Computed values

According to r²SCAN+D3(BJ), Sn2Ge2S3Se5 (Pm) has an electron band mass of 0.46 m_0.

According to HSE06, the AlBAs$_2$ (100) surface (No. 115) (slab thickness = 16.4 Å) has an electron affinity of 4.33 eV.

At the rMS-RPBEl level, a (10-10) film of BaSr (about 11 Å thick, with Eu for the outermost Ba) shows an electron work function of 2.56 eV.

At the mBEEF level, the La$_4$Pd$_2$Ag$_5$ (100) surface (No. 10) (slab thickness = 14.8 Å) shows an electron work function of 3.49 eV.

According to mBEEF, the (110) surface of PuRu (Pm-3m) (4.7 Å film) (remark: doubtful) has a calculated VBM–CBM gap of 0.00 eV.

According to r2SCAN, Ca$_2$FeN$_2$ (No. 12) (remark: not the ground state) has a net magnetic moment μ of 0.41 μB/atom.

At the PBEsol level, BaLaSiGe (Cmc21) shows a formation energy from the elements of -0.70 eV/atom.

According to r²SCAN+D3(BJ), an isolated sheet of AuAsTe (No. 29) (1-layer) has a cleavage energy E$_{cl}$ of 0.45 J m-2.

At the PET-OMAD-S (machine-learned potential) level, NaAgC$_2$ (No. 123) shows an atomic volume of 18.2 Å³/atom.

According to r2SCAN, NbTa4Mo4 (Imm2) has a formation energy from the elements of -0.16 eV/atom.

According to r²SCAN+D3(BJ), the orthorhombic perovskite SrSnO$_3$ (001) surface (No. 62) (slab thickness = 11.4 Å) (remark: doubtful: it includes the strain energy of another functional's geometry) has a specific surface energy of 1.62 J m-2.

According to r2SCAN, Sr$_{14}$CaMg (No. 123) has a density of states N(E) averaged over approximately E$_F$ ± 0.4 eV of 1.196 states/eV per atom.

At the DD-r²SCANH level, SnGeO4 (C2/m) shows a calculated max. energy gap near E$_F$ of 5.688 eV and a calculated HOMO-LUMO energy gap ΔE$_{HL}$ of 5.688 eV.

At the SCAN+rVV10 level, CoNi$_5$Ga$_2$ (No. 139) (remark: doubtful: it includes the strain energy of another functional's geometry) shows a formation energy from the elements of -0.24 eV/atom.

According to PBEsol, the Ir$_4$CuAl$_5$ (110) surface (No. 123) (slab thickness = 6.3 Å) has a density of states N(E) averaged over approximately E$_F$ ± 0.2 eV of 0.497 states/eV per atom.

At the SG4 level, the (10-10) surface of CaAuSb (P63mc) (8.1 Å film) shows a calculated VBM–CBM gap of 0.36 eV.